Crystal; Case; Theory; Remark; Result
bare tungsten(110) versus amorphous SiO2, OH coverage 4.1 nm⁻²; "initial uptake of bis(cyclopentadienyl)dimethylhafnium after the inhibitor trimethoxy(propyl)silane (100 Pa; a layer with a one-molecule gap in each cell wherever it stays), under 10 Pa of precursor"; transition-state theory on r2SCAN+rVV10 (no better than guessing on published processes); "this method missed its lab check on sticking probabilities; first steps on ideal surfaces, not a film's selectivity; one patch of a glass that a learned potential made; the slab has a lower form; this approach missed its lab check on selectivity"; log10 uptake rate on W(110) minus log10 uptake rate on SiO2 at 150 °C 0.0
reaction Mo((CH3)3CN)2(N(CH3)2)2(g) + 9 CH3CH2OH(g) → Mo(s) + 9 CH3CHO(g) + 2 N2(g) + 12 CH4(g); -; RPBE//rev-vdW-DF2; this method missed its lab check, putting depositions too far uphill; "reaction energy from total electronic energies -2.81 eV; Δ_rG at 200 °C, p_i = 1 bar for every gas -13.50 eV; Δ_rG at 300 °C, p_i = 1 bar for every gas -15.38 eV; Δ_rG at 400 °C, p_i = 1 bar for every gas -17.25 eV"
the gas-phase dissociative ionization e⁻ + ZnEt(OiPr) → Zn(OiPr) + C2H5⁺ + 2 e⁻; -; PBE0-D3(BJ)//ωB97X-D3(BJ); not checked against measurements; thermodynamic energy threshold E_thr at 0 K 10.99 eV
SiBr2Cl(a) → SiBr2(a) + Cl(a) on the Si-terminated (110) face of Mo3Si; -; rev-vdW-DF2; this method missed its lab check; E_a from the adsorbed reactant 0.42 eV